DFT results

| formula | case | functional | mean bond length of Zr (inside a domain) [Å] | mean bond length of Zr (at the wall) [Å] |
|---|---|---|---|---|
| 180° ferroelectric domain wall parallel to (100) in the polar orthorhombic (Pca2_1) phase of ZrO2 | tetragonal mode keeps its sign, polar-layer registry shifted by half a unit cell, lattice strain of 0% in a and +3% in b, normal to the polar direction | r²SCAN+rVV10 | 2.175 | 2.190 |